- Cd0.8125Zn0.1875Se/Zn0.3125Cd0.25Mg0.4375S0.625Se0.375 on InP(001): HSE06+SOC ΔEc (Zn0.3125Cd0.25Mg0.4375S0.625Se0.375 relative to Cd0.8125Zn0.1875Se) 0.724 eV, ΔEv (Cd0.8125Zn0.1875Se relative to Zn0.3125Cd0.25Mg0.4375S0.625Se0.375) 0.622 eV, theoretical bandgap of Cd0.8125Zn0.1875Se 1.46 eV, theoretical bandgap of Zn0.3125Cd0.25Mg0.4375S0.625Se0.375 2.80 eV
- β-Ga0.5Al1.5O3/β-Ga1.5Al0.5O3 on β-Ga0.5Al1.5O3(−201): a dielectric-dependent hybrid+SOC ΔEc (β-Ga1.5Al0.5O3 relative to β-Ga0.5Al1.5O3) -0.958 eV, theoretical bandgap of β-Ga0.5Al1.5O3 7.04 eV, theoretical bandgap of β-Ga1.5Al0.5O3 5.75 eV